hydroxylated α-Al2O3(1-102), with 4.1 terminal OH and 4.1 bridging OH per nm², after replacing 8.2 OH per nm² by F, removal of one surface atom as AlF3(g), A = 1.22 nm² per surface cell by rev-vdW-DF2//r2SCAN+rVV10 (remark: not checked against measurements; a rebuilt layer, which a real surface needn't reach; an upper bound; the starting surface has a lower form) -> removal energy (at the easiest site found, with any ligands taken from the surface) 4.64 eV
(2×1) Si(100) with one hydrogen atom chemisorbed on each atom of the surface dimers, etch step (*Si)SiI3 → *SiI + SiI2(g) (SiI2 leaving; once the site has reacted with 2 HI), 1.18 nm² slab model by HSE06-D3(BJ)//r2SCAN+rVV10 (remark: r2SCAN+rVV10 missed its lab check on barriers) -> activation barrier 1.22 eV, overall barrier (largest rise from any state to a later one, desorption included) 1.88 eV
Al₃Nb [I4/mmm], Ni-on-Nb substitution, rich limits from the elemental reference phases or the onset of spontaneous vacancy formation, neglecting secondary compound phases by PBEsol on r2SCAN geometries (remark: not checked against measurements) -> solution energy (Nb-rich, Ni from bulk Ni) 1.34 eV, solution energy (Al-rich, Ni from bulk Ni) -0.36 eV
the gas-phase protolysis Pt(MeCp)(CH3)3 + HBr → Pt(CH3)3Br + MeCpH, MeCpH: 1-methylcyclopentadiene by ωB97X-D3(BJ) -> Pt-C distance (reacting bond in the first reactant) 2.31 Å, Pt-C Mayer bond order (reacting bond in the first reactant) 1.36, Hirshfeld charge on the Pt in the first reactant 0.49 e, H-Br distance (reacting bond in the second reactant) 1.42 Å, H-Br Mayer bond order (reacting bond in the second reactant) 0.99
In₂O₃ (Ia-3) doped with scandium to 4.8×10²⁰ cm⁻³ (1.56% of the indium sites), neutral impurity under periodic boundary conditions, site surrounded by 6 O, site-symmetry group 2, cell held at the undoped r2SCAN lattice, without spin-orbit coupling by LAK on r2SCAN geometries (remark: not checked against measurements; another form is close in energy, and other methods may prefer it) -> shift of the valence band edge on doping (aligned at the host's cores) 0.000 eV, spectral weight kept by the valence band edge 98 %, share of the valence band edge on Sc 0.0 %, shift of the conduction band edge on doping (aligned at the host's cores) 0.044 eV, spectral weight kept by the conduction band edge 99 %, share of the conduction band edge on Sc 0.3 %
GaN [P6₃mc], interstitial Li at the threading edge (a-type) dislocation, Burgers vector 1/3⟨11-20⟩, line along [0001], glide plane (1-100), core structure: 8 ring, one defect per 10.4 Å of line by HSE06 on r2SCAN geometries (remark: the same calculation in r2SCAN missed its lab check in Si; the clean core has a lower form, which was corrected for; the core shifts or is rebuilt, so it depends on the defects' spacing) -> binding energy to the dislocation (positive if they attract, Fermi level 0.65 eV above the valence band) 2.18 eV, binding energy to the dislocation (positive if they attract, Fermi level 2.84 eV above the valence band) 3.47 eV
reaction H2* → 2 H* on Ru(10-15) precovered with 1.2 cymene per nm², 1.69 nm² cell, cymene: p-cymene by RPBE//rev-vdW-DF2 (remark: an adsorbed state may be short-lived; it may split as it lands) -> activation barrier from the adsorbed reactant 0.03 eV
ZB GaAs, complex of an O-on-As substitution and a Si-on-As substitution, q = -1, S = 1/2, approximately C1 symmetry by PBEsol on HSE06 geometries (remark: this charge is never the stable one) -> net spin on all the As atoms 0.34 electrons, net spin on all the Ga atoms 0.57 electrons, net spin on all the O atoms 0.08 electrons, net spin on all the Si atoms 0.01 electrons
Pb2ZrTiO6 [R3m], Se on O's site, on the 9b site with 1 Ti + 1 Zr neighbours at a mean 2.05 Å by DFT (r2SCAN) -> distance from the Se atom to its nearest neighbour, O (charge +6) 1.74 Å, displacement of the Se atom from the lattice site (charge +6) 2.06 Å, distance from the Se atom to its nearest neighbour, Ti (charge 0) 2.37 Å, displacement of the Se atom from the lattice site (charge 0) 0.30 Å
In-Ga-Zn oxide (amorphous, 4:1:1 metal atomic ratio), O atom (bonded to 3 In and 1 Ga; 2.84 Å from the defect) at interstitial H (charge -1; as H on metal; nearest metals Zn at 1.8 Å, In at 1.8 Å, Zn at 3.2 Å, Ga at 3.4 Å and Ga at 3.7 Å) by DFT (r2SCAN) (remark: such values missed their lab check; a learned potential made the glass; usually not the lowest form at this charge; includes a lasting rearrangement of the glass; the sign means little, as η is near 1) -> quadrupole coupling C_Q of ¹⁷O -2.81 MHz, field-gradient asymmetry η 0.97
Al(C₂H₅)I on Al-terminated D0₂₃-ZrAl₃(110) by RPBE//rev-vdW-DF2 (remark: the same calculation in rev-vdW-DF2 missed its lab check; some starts fell apart, so it may be short-lived) -> formation energy (against Al(s), CH4(g), HI(g) and H2(g)) -0.16 eV
monoclinic Ga₂O₃, complex of a Hf-on-Ga substitution and the Ga vacancy, charge -1, spin 1/2, on the Ga site with 4 O at a mean 1.84 Å and the Ga site with 4 O at a mean 1.84 Å, about Cs symmetry, nucleus: Hf with 6 O at 2.04 to 2.08 Å, part of the defect, 3.74 Å from the atom with the most spin by PBEsol on HSE06 geometries (remark: this charge is never the stable one; the isotropic part lacks core polarization) -> isotropic ¹⁷⁷Hf hyperfine coupling a -0.83 MHz, axial ¹⁷⁷Hf hyperfine coupling b (A∥ = a + 2b) 0.08 MHz
In-Ga-Zn oxide (amorphous, 2:1:2 metal atomic ratio), O atom (bonded to 1 In and 3 Zn at 1.95 to 2.20 Å), melt-quench model no. 7, without defects by LAK on r2SCAN geometries (remark: such values missed their lab check; a learned potential made the glass; the sign means little, as η is near 1) -> quadrupole coupling C_Q of ¹⁷O 2.45 MHz
alpha-quartz SiO2 [P3221], Au on Si's site, in its lowest form at each charge by HSEsol (remark: not checked against measurements) -> relaxation volume (charge +1, Fermi level at the valence band top) 19.5 Å³, relaxation volume (charge +1, Fermi level at the conduction band bottom) 36.2 Å³
wurtzite Al0.75Sc0.25N with Mg on 2.08% of the cation sites and Hf on 2.08% of the cation sites, stress-free, one quasi-random Al34Sc12HfMgN48 cell, uniform polarization reversal through the layered hexagonal structure by r2SCAN+rVV10 (remark: this method missed its lab check; real films switch at far lower fields) -> intrinsic coercive field from the path's steepest slope (forward) 16.1 MV/cm, intrinsic coercive field from the path's steepest slope (backward) 15.1 MV/cm
the gas-phase silylation RuCl4 + SiH2Cl2 → Ru(SiHCl2)Cl3 + HCl by ωB97X-D3(BJ) -> Ru-Si distance (new bond in the first product) 2.33 Å, Ru-Si Mayer bond order (new bond in the first product) 0.95, Hirshfeld charge on the Ru in the first product 0.42 e, H-Cl distance (new bond in the second product) 1.28 Å, H-Cl Mayer bond order (new bond in the second product) 0.99
perovskite KTaO3 with 4 Nb for Ta in 8 formula units, one quasi-random cell, stress-free by r2SCAN+rVV10 (remark: not checked against measurements) -> energy relative to 0.5 perovskite KTaO3 + 0.5 perovskite KNbO3 8.7 meV per formula unit
monoclinic ZrO₂ [P2₁/c], complex of a Nb-on-Zr substitution and an Y-on-Zr substitution, charge -1, spin 1/2, about C1 symmetry, nucleus: O with 1 Nb at 2.01 Å, 1 Zr at 2.02 Å and 1 Y at 2.19 Å, 2.01 Å from the atom with the most spin by hybrid DFT (HSE06) -> isotropic ¹⁷O hyperfine coupling a 2.49 MHz, axial ¹⁷O hyperfine coupling b (A∥ = a + 2b) -2.03 MHz, quadrupole coupling eQVzz/h of ¹⁷O 1.61 MHz, field-gradient asymmetry η 0.86, net spin on the atom (in its Voronoi cell) 0.011 electrons, net p spin on the atom (in its PAW sphere) -0.004 electrons
dissociation of surface-bound SiIOC(CH₃)(CHC(CH₃)(O)) into surface-bound acetylacetonate (acac) and SiI on Sc/Si-terminated ScSi(010) (axes c < a < b), acac: acetylacetonate by optB88-vdW//rev-vdW-DF2 (remark: not checked against measurements) -> reaction energy (each species adsorbed separately) -0.73 eV
fluorine-terminated m-ZrO₂(-111) with a F surface density of 18.0 nm⁻², reaction Zr(NMe2)2* + F* + Ga(NMe2)3(g) → Zr(NMe2)3* + GaF(NMe2)2(g) at a top Zr atom (originally bonded to 6 F; already out on the surface, 6.4 Å from its lattice site), reconstructed surface, 1.33 nm² cell by rev-vdW-DF2//r2SCAN+rVV10 (remark: not checked against measurements; includes a rearrangement of the surface; the last uptake includes an O atom's return to its site; the surface has many rebuilt forms, and lower ones may exist; the surface is metastable, as it has a lower form) -> reaction energy of the ligand's uptake 0.59 eV
MgO [Fm-3m], complex of a N-on-O substitution and the Mg vacancy, charge +1, spin 1, about Cs symmetry, nucleus: N with 1 O at 1.30 Å and 1 Mg at 2.17 Å, part of the defect and with the most spin by hybrid DFT (HSE06) -> net p spin on the atom (in its PAW sphere) 0.977 electrons
O dangling bond (backed by two Hf) near the interface of amorphous HfO₂ on monolayer WSe₂, 1.5 Å into the amorphous HfO2 from interface 1, total charge 0, reaction: O-H + H′2 → O-H′ + HH′ by HISS (remark: one path at one site in one model; HSE06 and r2SCAN have different tops; r2SCAN's zero-point terms may not suit the hybrids; not checked against measurements) -> energy of the transition state relative to the neutral passivated site alone and H2 in the gas 2.07 eV
otherwise unpassivated Ge(001)-(2×1), reaction H* + H* → H2(g) (recombinative desorption) at facing atoms of two dimer rows (Ge-H and Sn-H), lateral cell area of 2.56 nm² by transition-state theory on rev-vdW-DF2//r2SCAN+rVV10 (remark: r2SCAN+rVV10 missed its lab check on barriers) -> log10 of the rate constant of crossing the barrier in s⁻¹ (300 °C) 3.6, log10 of the rate constant of crossing the barrier in s⁻¹ (400 °C) 5.1, log10 of the rate constant of crossing the barrier in s⁻¹ (500 °C) 6.2
surface Al(CH₃)₃ splitting into Al(CH₃)₂ and CH₃, all adsorbed, on Al/Ni-terminated NiAl(110) precovered with 1.2 iPr-amd per nm², 1.64 nm² cell, iPr-amd: N,N'-diisopropylacetamidinate by optB88-vdW//rev-vdW-DF2 (remark: this method puts whole depositions too far uphill) -> reaction energy (each species adsorbed separately) -0.29 eV
H_i near the Al₂SiO₅/GaN(0001) interface, 5.0 Å on the Al₂SiO₅ side of interface 1 (Ga-face GaN(0001)/a-Al₂SiO₅), bonded to 1 O at charge +1 and 1 Si at charge -1, EF = VBM(GaN), reservoir: H₂ molecules by hybrid DFT (HSE06) (remark: one site in one model; the H stays a proton, with its electrons on the stack's own atoms; not checked against measurements) -> formation energy (charge 0) 2.11 eV
reactant complex of the gas-phase reaction Mo(MeCp)(CO)(NO) + SiH3NHSiH3 → MoH(N(SiH3)2)(MeCp)(CO)(NO), singlet; second reactant: a molecular model of an imide bridge; surface modeled: silicon nitride by r2SCAN-D4//ωB97X-D3(BJ) (remark: not checked against measurements) -> enthalpy at 298 K relative to the separated reactants -161.8 kJ/mol
TiTaN2 [I41/amd], Be on Ti's site, an ordered alloy by DFT (r2SCAN) (remark: not checked against measurements) -> solution energy (against bulk Be and bulk Ti) 1.74 eV
β-Si₃N₄(0001) with NH₂ and NH coverages of 6.0 and 6.0 nm⁻², band of the symmetric Si-N stretch of NH bonded to two Si (mixed with the motion of the slab's own bonds; one mode per cell) at the reacting site after the step N-H* + SiCl4 → N-SiCl3* + HCl, A_cell = 1.5 nm² by rev-vdW-DF2 (remark: such values missed their lab check in r2SCAN+rVV10; the product may have lower forms; less sure, as it couples to atoms that were held) -> harmonic wavenumber 754 cm-1
the reaction Si2Cl6* → 2 SiCl3* on Ni/Si-terminated NiSi(111) precovered with 1.9 acac per nm², 1.54 nm² cell, acac: acetylacetonate by rev-vdW-DF2 (remark: this method missed its lab check on clean surfaces' barriers; DFT didn't follow the whole path; further bonds break past the saddle) -> activation barrier from the adsorbed reactant 1.16 eV, energy of the transition state relative to the gas-phase reactant 0.53 eV
rutile TiO₂ [P4₂/mnm], complex of a Mg-on-Ti substitution and a Mg-on-Ti substitution, charge -1, spin 1/2, about C1 symmetry, nucleus: O with 1 O at 1.32 Å, 1 Mg at 2.07 Å and 1 Ti at 2.16 Å, with the most spin by hybrid DFT (HSE06) (remark: this charge is never the stable one) -> principal ¹⁷O hyperfine value (smallest in size) 36.9 MHz, principal ¹⁷O hyperfine value (middle in size) 40.9 MHz, principal ¹⁷O hyperfine value (largest in size) -212 MHz, core-polarization part of the isotropic ¹⁷O hyperfine coupling 69.2 MHz
pristine (110) facet of Mo, ordered monolayer of the carboxylic acid C12H25NO2 (R-COOH → RCOO* + ½ H2, R = 11-aminoundecyl), 2-molecule cell, 4.09 molecules/nm² by r2SCAN+rVV10 on rev-vdW-DF2 geometries (remark: this kind of calculation missed its lab check; such changes were mostly too negative; a carboxylate has bent over, and binds through its carbon too) -> change in work function on coating -1.84 eV
reactant complex of the gas-phase abstraction Sc(Me-amd)Cp2 + CH3 → Sc(CH3NC(CH3)NCH2)Cp2 + CH4, doublet; Me-amd: N,N'-dimethylacetamidinate by r2SCAN-D4//ωB97X-D3(BJ) (remark: not checked against measurements) -> enthalpy at 298 K relative to the separated reactants -5.1 kJ/mol